[r²SCAN+rVV10] Cd(OH)Br (space group P6_3mc): ΔEf = -1.16 eV per atom
[r²SCAN+rVV10] Tl2O (space group P-3m1): ΔEf = -0.68 eV per atom [experimental value: Tl2O (R-3m): formation enthalpy = -178.7 kJ/mol (298 K)]
[r2SCAN meta-GGA] Ca3Pt (space group P6_322): ΔEf = -0.61 eV per atom
[r²SCAN+rVV10] LiBr3·2H2O (space group P1): ΔEf = -0.99 eV per atom
[r2SCAN meta-GGA] tetragonal NbRu: ΔEf = -0.23 eV per atom
[r²SCAN+rVV10] RbNbO3 (space group R3m): ΔEf = -2.77 eV per atom
[r²SCAN+rVV10] TlAuTe (space group P6_3/mmc): ΔEf = -0.19 eV per atom
[r2SCAN meta-GGA] Pd2HfIn (space group Fm-3m): ΔEf = -0.73 eV per atom
[DFT (PBEsol)] Pb4Er4HgS11 (space group C2/m): ΔEf = -1.29 eV per atom
[r²SCAN+rVV10] AgBiTe2 (space group R-3m): ΔEf = -0.18 eV per atom
[r2SCAN meta-GGA] Tl3BiAs2 (space group P3m1): ΔEf = 0.02 eV per atom
[r2SCAN meta-GGA] Li6CaCu (space group P4/mmm): ΔEf = 0.07 eV per atom